First-principles data

TlSe-type In0.5Ga0.5Te, Pb substituting for In (Pb(In)), on 1 of 8 sublattice sites / DFT-HSE06 / substitution energy 0.4 eV
TiCoGe (P31m), Bi substituting for Co (Bi(Co)), on 1 of 9 sublattice sites / DFT-PBEsol / substitution energy 3.3 eV
ordered Sn0.0625Ge0.375Si0.5625 (Pm), Pb substituting for Si (Pb(Si)) (site 1 of 9), on 1 of 18 sublattice sites / SevenNet-0 (machine-learned potential) / substitution energy 1.3 eV
Cr3Si-type Mo3Si, Sn substituting for Si (Sn(Si)), on 1 of 8 sublattice sites / DFT (LDA) (remark: doubtful: it includes the strain energy of another functional's geometry) / substitution energy 1.7 eV
thortveitite-type In2Ge2O7, Pt substituting for In (Pt(In)), on 1 of 6 sublattice sites / DFT-HSE06 / substitution energy 4.6 eV
ordered InP0.4As0.2Sb0.4 (Cm), Se substituting for P (Se(P)), on 1 of 6 sublattice sites / DFT (LDA) (remark: doubtful: it includes the strain energy of another functional's geometry) / substitution energy 0.0 eV
Cu2ZnSiSe2Te2 (C2), As substituting for Te (As(Te)), on 1 of 12 sublattice sites / DFT-HSE06 (remark: doubtful: it includes the strain energy of another functional's geometry) / substitution energy 1.1 eV
Mg2Y (I41/amd), Zr substituting for Y, 1 in 8 / r2SCAN+SOC (remark: doubtful: it includes the strain energy of another functional's geometry) / substitution energy 0.6 eV
GdTaO4 (P2/c), Ru substituting for Ta, 1 in 4 / SOGGA (remark: doubtful: it includes the strain energy of another functional's geometry) / substitution energy 7.7 eV
Sr2AgGa (P2_1/m), Ba substituting for Sr (Ba(Sr)) (next to 4 Ag and 3 Ga), on 1 of 16 sublattice sites / DFT-PBEsol / substitution energy 0.1 eV
1T-PtTe2, Al substituting for Pt (Al(Pt)), on 1 of 9 sublattice sites / r2SCAN-L (remark: doubtful: it includes the strain energy of another functional's geometry) / substitution energy 0.0 eV
CdB2GeO6 (R-3), Be substituting for B (Be(B)), on 1 of 8 sublattice sites / DFT-PBEsol / substitution energy 2.6 eV
TaFePt2 (P4/mmm), Ni substituting for Fe (Ni(Fe)), on 1 of 8 sublattice sites / DFT-PBEsol / substitution energy -0.2 eV
ordered PbSe0.5Te0.5 (P2/m), S substituting for Se (S(Se)) (site 2 of 2), on 1 of 6 sublattice sites / DFT-PBEsol / substitution energy 0.1 eV
chalcopyrite MgGeP2, Pt substituting for Mg (Pt(Mg)), on 1 of 8 sublattice sites / optB88-vdW (remark: doubtful: it includes the strain energy of another functional's geometry) / substitution energy 1.3 eV
WSeS (P-6m2), Sb substituting for S, 1 in 8 / r2SCAN+rVV10 / substitution energy 2.7 eV
Pt3In2 (P6_3/mmc), Ni substituting for Pt (Ni(Pt)), on 1 of 24 sublattice sites / DFT-r2SCAN / substitution energy 0.7 eV
La6Sb5Se (C2/m), Y substituting for La (Y(La)) (site 1 of 2), on 1 of 18 sublattice sites / BEEF-vdW (remark: doubtful: it includes the strain energy of another functional's geometry) / substitution energy 0.4 eV
Pu3Si2 (P4/mbm), Ga substituting for Si (Ga(Si)), on 1 of 12 sublattice sites / DFT-r2SCAN (remark: doubtful: it includes the strain energy of another functional's geometry) / substitution energy 0.3 eV
Sr3ScIn12 (P4/mmm), Cd substituting for In (Cd(In)) (site 3 of 5), on 1 of 24 sublattice sites / DFT-HSE06 (remark: doubtful: it includes the strain energy of another functional's geometry) / substitution energy 0.1 eV
Y2PTe (R3m), Zr substituting for Y (3-fold site), 1 in 14 / DFT (LDA) (remark: doubtful: it includes the strain energy of another functional's geometry) / substitution energy 0.8 eV
Ca2PtGe2 (C2/m), Pb substituting for Ge (4-fold site), 1 in 12 / DFT-HSE06 / substitution energy 0.6 eV
YCu3Ga2 (Cmmm), Zn substituting for Cu (Zn(Cu)) (8-fold site), on 1 of 18 sublattice sites / OFR2 (remark: doubtful: it includes the strain energy of another functional's geometry) / substitution energy -0.1 eV
BiSb3S6 (P21/m), Ge substituting for Sb (site 1 of 3), 1 in 12 / DFT-PBEsol / substitution energy 0.5 eV
Fe2Ni7 (P-31m), Mn substituting for Ni (Mn(Ni)) (next to 6 Fe and 6 Ni), on 1 of 21 sublattice sites / DFT-PBEsol / substitution energy 0.5 eV
La4Pt (I4/m), Ag substituting for Pt (Ag(Pt)), on 1 of 5 sublattice sites / DFT-r2SCAN / substitution energy 1.8 eV
La3CoBi (R-3m), Si substituting for Bi, 1 in 7 / DFT (LDA) (remark: doubtful: it includes the strain energy of another functional's geometry) / substitution energy 1.6 eV
ordered AgGaS0.5Te1.5 (C2), As substituting for Te (As(Te)) (site 1 of 2), on 1 of 12 sublattice sites / optPBE-vdW (remark: doubtful: it includes the strain energy of another functional's geometry) / substitution energy 0.9 eV
Sr2ZnSb2 (Ibam), Ge substituting for Sb (Ge(Sb)), on 1 of 12 sublattice sites / DFT-r2SCAN / substitution energy 1.6 eV
ε-InSe, Au substituting for Se (Au(Se)) (site 1 of 2), on 1 of 16 sublattice sites / optB88-vdW (remark: doubtful: it includes the strain energy of another functional's geometry) / substitution energy 1.9 eV
TlBiSSe (R3m), Pb substituting for Tl (Pb(Tl)), on 1 of 7 sublattice sites / AM05 (remark: doubtful: it includes the strain energy of another functional's geometry) / substitution energy 0.6 eV
Ga5As3Se3 (Pmm2), Sn substituting for Ga (Sn(Ga)) (next to 3 As and 1 Se), on 1 of 30 sublattice sites / SevenNet-0 (machine-learned potential) / substitution energy 0.8 eV